amorphous SiO2 with 4.1 Si-CH3 per nm², reaction RuO4 → RuO4* (with its Ru=O added across a bond of the surface's Si, which opens), 1.45 nm² cell, gas at 10 Pa by transition-state theory on HSE06-D3(BJ)//r2SCAN+rVV10 (remark: r2SCAN+rVV10 missed its lab check on sticking probabilities; a lower, reacted state exists; its electronic state is in doubt; may include the release of crowding strain; one patch of a glass that a learned potential made; the product can fall back, so it assumes a further step that takes 1 s; the slab may have a lower form; with estimated vibrations) => log10 of net reaction events per site per second at 150 °C, disregarding competing reactions -20.2, log10 of net reaction events per site per second at 250 °C, disregarding competing reactions -18.8, log10 of net reaction events per site per second at 350 °C, disregarding competing reactions -17.7, log10 of net reaction events per site per second at 450 °C, disregarding competing reactions -17.0